Simulation summary

GaN (gallium nitride), O in an interstitial position, charge -1, spin 1/2, about Cs symmetry, nucleus: Ga with 1 O at 1.80 Å and 3 N at 1.93 to 1.94 Å, 3.13 Å from the atom with the most spin / DD-PBE0 on HSE06 geometries (remark: this charge is never the stable one; the isotropic part lacks core polarization) / isotropic hyperfine parameter a(⁶⁹Ga): -32.5 MHz / ⁶⁹Ga anisotropic hyperfine parameter b (A∥ = a + 2b): -1.39 MHz